When SrRh(PO4)2 (C2/m) is calculated with r²SCAN, the incompressibility is 79 GPa. When Ca2FeAl2Si4BO16 (P-1) is calculated with r²SCAN+U, the incompressibility is 127 GPa. When perovskite cadmium metastannate is calculated with r²SCAN, the incompressibility is 186 GPa. In experiments on CdSnO3 (phase not stated), the bulk modulus is 185 GPa. We ran r²SCAN on BaGaAl (P-6m2) and found that its incompressibility is 40 GPa.